a (11-20)-oriented ScHgGaO4 surface [R3m, rhombohedral] (5.0 Å film) was studied in DFT (PBEsol), where its electron affinity (EA) equals 4.28 eV.
Sn4S5Te2Se [Cm, monoclinic] was studied in DFT (PBEsol) (remark: doubtful: it includes the strain energy of another functional's geometry), where its enthalpy of mixing ΔH_mix from the R3m end members Sn4S5Se3 and Sn4S5Te3 equals -0.455 meV/atom.